First-principles data

orthorhombic hafnium(IV) oxide (Pca2_1), substitutional scandium impurity at the hafnium site next to a substitutional carbon impurity at the oxygen site, charge 0, spin 1/2, on the O site with 3 Hf at a mean 2.10 Å, about C1 symmetry, nucleus: O with 2 Hf at 2.00 to 2.05 Å and 1 Sc at 2.31 Å, 2.86 Å from the atom with the most spin
functional: HSE06
remark: this charge is never the stable one; the electron may be partly the host's own
isotropic ¹⁷O hyperfine coupling a: -8.53 MHz
axial ¹⁷O hyperfine coupling b (A∥ = a + 2b): -3.82 MHz
quadrupole coupling eQVzz/h of ¹⁷O: 1.08 MHz
field-gradient asymmetry η: 0.50
net spin on the atom (in its Voronoi cell): 0.028 electrons
net s spin on the atom (in its PAW sphere): 0.001 electrons